cuprite (Cu2O) by PBEsol (remark: doubtful) -> enthalpy of formation -0.4 eV atom⁻¹; vs experimental value: formation enthalpy = -168.6 kJ/mol (cubic)